[PBEsol on rescaled r²SCAN geometries] CoSi (P213), free-standing 0.76 nm thick (111) film, 12 atomic layers, unlike faces with the top one Co-terminated and cut 0.71 Å above the next Si layer, with 3 F atoms/nm² adsorbed in an ordered layer on the top face (remark: this method missed its lab check on elements' work functions): (Φ_top + Φ_bottom)/2 = 5.27 eV
[rev-vdW-DF2] an adlayer of Me-amd on Al-terminated NiAl(100), 1.49 nm² cell, Me-amd: N,N'-dimethylacetamidinate: work function of the adsorbate-covered surface at 2.7 per nm² = 2.04 eV, average net Bader charge on each adsorbate at 2.7 nm^-2 = -1.03 e, work function of the adsorbate-covered surface at 3.3 per nm² = 1.78 eV, average net Bader charge on each adsorbate at 3.3 nm^-2 = -1.04 e, work function of the adsorbate-covered surface at 4.0 per nm² = 1.75 eV, average net Bader charge on each adsorbate at 4.0 nm^-2 = -1.04 e
[RPBE//r²SCAN+rVV10] Al(100) slab, initially bare, with N surface coverage of 3.1 atoms per square nanometre, 1.27 nm^2 surface supercell (remark: a rebuilt layer, which a real surface needn't reach; r2SCAN+rVV10 missed its lab check on level shifts): work function = 4.10 eV, change in work function from the unmodified surface = -0.14 eV
[r²SCAN] OsAl (Pm-3m), free-standing 0.8 nm diameter [110] nanowire, 16 atoms per repeat, as Al8Os8 (remark: this method missed its lab check on elements' work functions; partly reconstructed from the ideal cut; magnetic here, unlike the bulk, perhaps spuriously): work function = 4.31 eV
[PBEsol on rescaled r²SCAN geometries] tetragonal Ru₂Al₃ (I4/mmm), freestanding 0.66 nm thick membrane with (101) surface orientation, made, atomic layers: 11, termination: Al on both faces, as-cut spacing to next Al layer: 0.58 Å (remark: this method missed its lab check on elements' work functions): work function = 3.94 eV
[PBEsol on rescaled r²SCAN geometries] TaP (I41md), free-standing 0.57 nm thick (001) film, 4 atomic layers, unlike faces with the top one Ta-terminated, with 9 O atoms/nm² adsorbed in an ordered layer on the top face (remark: this method missed its lab check on elements' work functions): (Φ_top + Φ_bottom)/2 = 5.33 eV
[RPBE on rescaled PBEsol geometries] cubic nickel (Ni) (Fm3̄m), unsupported nanowire of diameter 0.46 nm with its axis along [110], made, 4-atom repeat unit (remark: this method missed its lab check on elements' work functions): work function = 4.32 eV
[rev-vdW-DF2//r²SCAN+rVV10] W(110) slab, initially bare, with I surface coverage of 7.1 atoms per square nanometre, 0.85 nm^2 surface supercell (remark: r2SCAN+rVV10 missed its lab check on level shifts): work function = 4.01 eV, change in work function from the unmodified surface = -0.99 eV
[PBEsol on rescaled r²SCAN geometries] trigonal Ni₂Al₃ (P3̄m1), freestanding 1.11 nm thick membrane with (101̄0) surface orientation, made, 10-atomic-layer slab with two Al-terminated surfaces (remark: this method missed its lab check on elements' work functions): work function = 4.01 eV
[r²SCAN+rVV10] VN(100) at zero adsorbate coverage, 0.67 nm^2 surface supercell (remark: its electronic state is in doubt): work function = 3.64 eV
[rev-vdW-DF2//r²SCAN+rVV10] Mo(100) slab, initially bare, with H surface coverage of 15.2 atoms per square nanometre, 0.79 nm^2 surface supercell (remark: r2SCAN+rVV10 missed its lab check on level shifts; r2SCAN+rVV10's magnetism here may be an artefact): work function = 5.10 eV, change in work function from the unmodified surface = 0.74 eV
[RPBE//r²SCAN+rVV10] initially bare ZrN(100), after replacing 1.2 N per nm² by 3 Cl each, 0.84 nm² cell: work function = 4.39 eV, change in work function from the unmodified surface = 2.26 eV
[r²SCAN] tetragonal diplatinum silicide (Pt₂Si) (I4/mmm), unsupported nanowire of diameter 1.09 nm with its axis along [100], made, 24-atom Pt₁₆Si₈ repeat unit (remark: this method missed its lab check on elements' work functions): work function = 5.12 eV
[rev-vdW-DF2//r²SCAN+rVV10] NbN(100), starting from the clean surface, with 2.6 N per nm² each exchanged for 3 F, 0.78 nm^2 surface supercell: work function = 6.31 eV, change in work function from the unmodified surface = 2.76 eV
[r²SCAN] hexagonal tantalum disilicide (TaSi₂) (P6₂22), unsupported nanowire of diameter 0.83 nm with its axis along [21̄1̄0], made, 18-atom Ta₆Si₁₂ repeat unit (remark: this method missed its lab check on elements' work functions; partly reconstructed from the ideal cut): work function = 4.63 eV